First-principles data

Task: estimate the ωB97M-V//ωB97X-D3(BJ) result for gaseous Cu(nacnac)(OH2) (name: aqua(N,N'-dimethyl-2,4-pentanediiminato)copper) (remark: the ion is at best metastable).
Answer: Cu 4s component of the MO hosting the attached electron after dissociation of the anion 66 %, N 2p component of the MO hosting the attached electron after dissociation of the anion 4 %, excess-electron MO character beyond the occupied free-atom AO shells in the dissociated anion 22 % and r.m.s. radius of the captured electron's orbital in the anion after dissociation 2.8 Å